Calculated properties

| Crystal | Symmetry | Case | Functional | Remark | Result |
|---|---|---|---|---|---|
| wurtzite AlN with 8.33% B and 8.33% Gd on the cation sublattice | - | σ = 0, Al₄₀B₄Gd₄N₄₈ SQS (one configuration), homogeneous P reversal, wurtzite → h-BN-like → inverted wurtzite | r2SCAN+rVV10 | this method missed its lab check; real films switch at far lower fields | intrinsic coercive field for forward switching, from the steepest slope of the energy path 31.1 MV/cm; intrinsic switching field from the maximum slope of the energy path, backward 33.6 MV/cm |
| dissociation of adsorbed Ir(hfac)(CO)₂ into adsorbed Ir(CF₃C(O)CC(CF₃)O)(CO)₂ and adsorbed H on Ir(211) carrying 2.2 preadsorbed Si atoms per nm² | - | 1.82 nm² cell, hfac: hexafluoroacetylacetonate | rev-vdW-DF2 | this method missed its lab check on clean surfaces' barriers; it binds differently on the clean surface | TS energy shift, covered minus clean surface, gas-referenced -0.07 eV |
| monoclinic (P21/c) Hf0.5Zr0.5O2 with Ga on 3.12% of the cation sites and P on 3.12% of the cation sites | - | stress-free, one quasi-random Hf15Zr15GaPO64 cell | DFT (r2SCAN) | - | average low-frequency dielectric constant at constant strain 19.0; smallest principal component of the clamped static dielectric tensor 15.9; middle eigenvalue of the static dielectric tensor at fixed strain 19.5; highest principal static relative permittivity at constant strain 21.5 |
| a-Ga-Zn-O (cation ratio Ga:Zn = 1:2) | - | Zn atom (bonded to 4 O; 3.39 Å from the defect) at an O vacancy holding one H (charge -1; as H on metal; the missing O was bonded to 1 Ga and 2 Zn; nearest metals Zn at 1.4 Å, Ga at 1.6 Å, Zn at 2.3 Å, Zn at 3.2 Å and Zn at 3.3 Å) | HSE06 on r2SCAN geometries | such values missed their lab check; a learned potential made the glass; metals trap two of the electrons, and in HSE06 such forms are almost never as stable as charge +1 | electric quadrupole interaction constant C_Q(⁶⁷Zn) 39.4 MHz |
| β-Si₃N₄(0001) surface terminated with 6.0 NH₂ and 6.0 NH per nm² | - | band of the skeletal bend at C bonded to O and Ru (mixed with the skeletal bend at Ru bonded to six C and N; the higher in wavenumber of 2 such; one mode per cell) at the reacting site after the step Ru(chd)(CO)3 → Ru(chd)(CO)2* + CO (chd = 1,3-cyclohexadiene), in-plane cell area of 1.5 nm² | r2SCAN+rVV10 | such values missed their lab check in r2SCAN+rVV10; the product may have lower forms; less sure, as it couples to atoms that were held | ν̃_harm 612 cm⁻¹; harmonic vibrational frequency upon H-to-D isotopic substitution 604 cm⁻¹ |
| a single Na adatom on monolayer 1T-HfS2 | - | - | DFT (PBEsol) | the same calculation in r2SCAN+rVV10 missed its lab check on barriers | activation energy for adatom hopping along the easiest direction 0.130 eV |
| hexagonal gallium nitride | - | S_N-V_Ga, M_tot = 1 μ_B at q = -1, M_tot = 0 μ_B at q = -2 | DD-r2SCAN + one-dimensional multiphonon theory with HSE06 coupling | from an extrapolated curve; other routes probably dominate; such values missed their lab check badly, and real capture can be far faster | direct multiphonon hole capture cross-section at 300 K, charge state -2 1.9e-21 cm² |
| wurtzite aluminum nitride | #186 | Cr_Al, charge -1, spin 2, about C3v symmetry, nucleus: N with 4 Al at 1.87 to 1.90 Å, 4.8 Å from the atom with the most spin, mean of 6 alike | PBEsol on HSE06 geometries | - | ¹⁴N Fermi contact hyperfine constant 0.62 MHz; nitrogen-14 anisotropic hyperfine parameter (A∥ − a)/2 0.09 MHz; CQ(¹⁴N) -0.30 MHz; atomic spin population (Voronoi partitioning) 0.005 electrons |
| a-Ga-Zn-O (cation ratio Ga:Zn = 5:1) | - | Zn atom (bonded to 4 O; 3.85 Å from the defect) at interstitial H (charge +1; as a hydroxyl; nearest metals Ga at 2.4 Å, Zn at 2.5 Å, Ga at 3.0 Å, Ga at 3.1 Å and Ga at 3.2 Å) | DFT (r2SCAN) | not checked against measurements; a learned potential made the glass; without the cell's charged background, about 0.2 eV higher per unit of positive charge; with the core hole its sign may differ | Zn 1s binding energy shift in the initial-state approximation, relative to the Zn mean in the pristine film 0.23 eV; Zn 1s binding energy shift in the initial-state approximation, relative to the same atom without the defect -0.04 eV |
| clean AlSb(110) surface | - | reaction CCl4(g) → CCl3* + Cl* (dissociative adsorption; CCl3 goes to the Sb atom and Cl to the Al atom) at two bonded surface atoms (bare Al and bare Sb), A = 1.61 nm² per surface cell | r2SCAN+rVV10 | not checked against measurements | adsorption energy before reaction, E(adsorbed) − E(separated) -0.49 eV; energy of reaction, from isolated reactants to product -2.57 eV |
| aqueous cleavage of the Ge-Ge bond of GeH2-Ge on an edge of a ten-atom cage cut from germanium and capped with H, as on a (100) face (a cluster model of germanium) by HF2⁻ | - | direct mechanism with no adduct intermediate, 3 additional explicit waters, etchant concentration 1 mol/L | ωB97M-V/C-PCM//B3LYP-D4 | this method missed its lab check; rough, as its top isn't a saddle; ωB97M-V's barriers for Ge and SiGe are far above those from measured etch rates | activation free energy at 25 °C (largest rise from the reactants or any earlier minimum) 139.9 kJ mol⁻¹; log10(k_Eyring/s⁻¹) per bond at 25 °C with 1 mol/L etchant -11.7 |
| (101̄0) LaCl₃ surface | - | ligand transfer Cl* + Hacac → acac* + HCl, which hands acac to a top La atom (originally bonded to 8 Cl), surface area of 1.96 nm² per cell | transition-state theory on ωB97M-V//r2SCAN+rVV10 | r2SCAN+rVV10 missed its lab check on barriers; a lower path may exist; the products lie above the transition state | common logarithm of the reaction frequency per free site in s⁻¹ at 350 °C, gas supplied at 1 Torr 4.4; log10 of the unimolecular rate constant in s⁻¹ at 150 °C, adsorbed state to transition state 2.9; log10 of the unimolecular rate constant in s⁻¹ at 250 °C, adsorbed state to transition state 4.9; log10 of the unimolecular rate constant in s⁻¹ at 350 °C, adsorbed state to transition state 6.3 |